Calculated properties

## CaBeSi2S6 (#125)
r2SCAN+rVV10 results
volume: 21.1 Å³/atom

## Ag3SBr (silver sulfide bromide) (#5), spin-paired calculation
r2SCANh results
calculated lowest direct bandgap: 1.66 eV
ρ_calc: 6.55 g cm⁻³

## ordered Ga0.25Al0.75GeAsO6 (#35)
r2SCAN+rVV10 results
energy of the next band above the CBM at the same k-point, relative to the CBM: 1.10 eV
smallest energy separation to the next band among states near the valence band maximum: 0.05 eV
effective hole mass mh* along the direction of smallest mass: 1.26 m_e
effective hole mass mh* along the direction of largest mass: 3.04 m_e
depth of the highest opposite-spin valence state below the valence band maximum: 0.00 eV
energy separation to the next band at the valence band maximum: 0.28 eV

## LiMg2InTe4 (#31)
HSE06 hybrid DFT results
calculated lowest direct bandgap: 2.72 eV

## LuHfTaN4 (P21/c), (10-1) surface
r2SCAN meta-GGA results
surface energy σ: 1.61 J/m²

## TaOsIr2 (#63)
r2SCAN meta-GGA results
volume: 14.8 Å³/atom

## ordered ScHf0.5Ti0.5Os2 (#139)
r2SCAN meta-GGA results
bulk modulus: 214 GPa

## FeTiN2 (#141)
r2SCAN meta-GGA results
ρ_calc: 5.78 g cm⁻³
ΔE vs. competing phases: 77 meV atom⁻¹
cohesive energy (E_coh): 5.72 eV per atom
DOS at the Fermi level: 0.31 per eV per atom

## CsNb8Si2Te8 (#83)
r2SCAN+rVV10 results
shear modulus: 17 GPa
elastic modulus: 43 GPa

## TlLa3Mo6O24 (P1)
r2SCANh results
calculated lowest direct bandgap: 3.56 eV
calculated SOC-corrected band gap: 3.48 eV
ρ_calc: 5.23 g cm⁻³
ΔE vs. competing phases: 11 meV atom⁻¹

## MgRh2Ga (P63/mmc)
r2SCAN meta-GGA results
shear modulus: 48 GPa
elastic modulus: 130 GPa

## LiY15In15AsO48 (#1)
HSE06 hybrid DFT results
ρ_calc: 6.39 g cm⁻³
ΔE vs. competing phases: 78 meV atom⁻¹